DFT results

amorphous InGaZnO₄, O atom (bonded to 2 In and 1 Ga; 3.18 Å from the defect) at an O vacancy (charge +2; the missing O was bonded to 3 In and 1 Ga; nearest metals In at 2.1 Å, Ga at 2.3 Å, In at 2.5 Å, In at 3.0 Å and Ga at 3.3 Å) by LAK on r2SCAN geometries (remark: such values missed their lab check; a learned potential made the glass; includes a lasting rearrangement of the glass) → C_Q(¹⁷O) 4.33 MHz